We ran r2SCAN with HSE06 band edges on V(Mg) in MgZn2S3 (Imm2, No. 44) (in the growth that favours it most) and found that its formation energy (charge +4, Fermi level at VBM) is 1.27 eV, its formation energy (charge +2, Fermi level at VBM) is 1.07 eV, its formation energy (charge 0, Fermi level at VBM) is 2.77 eV, its formation energy (charge -1, Fermi level at VBM) is 3.47 eV and its formation energy (charge -2, Fermi level at VBM) is 5.15 eV.
We ran r2SCAN on the (100) surface of Bi5Fe2O12 (C2/m) (ending in Bi over Bi and 2 O) and found that its surface energy per unit area is 0.4 J/m^2.
When Sm on In's site in In2(CN2)3 (R-3c) (in equilibrium with the phases into which the crystal would decompose) is calculated with r2SCAN with HSE06 band edges, the formation energy (charge 0, Fermi level at VBM) is 0.52 eV.
We ran r2SCAN on LaNiO3 (R-3c) and found that its site-resolved magnetic moment (Ni) is 0.98 μ_B.
We ran r2SCAN with HSE06 band edges on interstitial Hf in Hf2ON2 (P1) (remark: further charges may be stable) and found that its transition level ε(+1/0) measured from the VBM is 2.75 eV, its transition level ε(+1/0) measured down from the CBM is 0.41 eV, its transition level ε(0/-2) measured from the VBM is 3.06 eV, its transition level ε(0/-2) measured down from the CBM is 0.10 eV, its transition level ε(-2/-3) measured from the VBM is 3.10 eV and its transition level ε(-2/-3) measured down from the CBM is 0.06 eV.
We ran r2SCAN on η-Cu2In(21-30) surface (P63/mmc, No. 194) (top layer CuIn, then CuIn and, on the other side, top layer 2 Cu, then CuIn) and found that its averaged surface energy E_surf is 0.85 J/m^2 and its average of the principal surface stresses (mean of both faces, tension positive) is 2.1 N/m.
When the (001) surface of scandium(III) telluride (Sc2Te3) (Immm, No. 71) (top layer a half-occupied layer of Te, then Sc, from the bulk band edges) is calculated with r2SCAN+rVV10, the electron affinity is 5.2 eV.
When the (100) surface of Sb2Se3 (P21/m) (ending in Se over SbSe) is calculated with r2SCAN+rVV10, the mean in-plane tensile surface stress is 0.3 N/m.
We ran r2SCAN+rVV10 with HSE06 band edges on F on I's site in BiI3 (P-31m) (in equilibrium with the phases into which the crystal would decompose) (remark: further charges may be stable) and found that its defect formation energy at mid-gap is 0.59 eV.
We ran r2SCAN on MgZnZrO4(110) surface (Imma, No. 74) (top layer a half-occupied layer of Zn, then MgZrO4) and found that its energy of occupied surface states above the valence band maximum is 0.29 eV and its mean in-plane tensile surface stress is -0.5 N/m.
When the (001) surface of CaPdAl (Pbcm) (ending in half a plane of Al over CaPd) is calculated with r2SCAN, the Δz of surface Al (positive away from the slab center) is -0.27 Å.
When Al(Sn) in Al4SnO7 (Pmn21, No. 31) is calculated with HSE06, the transition level ε(+1/0) measured from the VBM is 3.07 eV, the transition level ε(+1/0) measured down from the CBM is 1.60 eV, the transition level ε(0/-1) measured from the VBM is 4.32 eV and the transition level ε(0/-1) measured down from the CBM is 0.35 eV.
When the (210) surface of Zn2SiO4-III (Pnma) (ending in O over Zn and O, from the bulk band edges) is calculated with HSE06, the electron affinity is 3.9 eV.
We ran HSE06 on a nearest-neighbor In(Ga)–N(i) pair in wurtzite gallium nitride (remark: In_Ga–N_i(-1) is lower with its parts further apart) and found that its total magnetization for charge state q = -1 is 0 μ_B.
When Zr on Y's site in YCoO3 (Pnma) (in equilibrium with the phases into which the crystal would decompose) is calculated with r2SCAN with HSE06 band edges, the defect formation energy at mid-gap is 0.24 eV.
We ran r2SCAN on Sr2Co2O5 (Cc) and found that its magnetic moment is 0.0 Bohr magnetons per atom.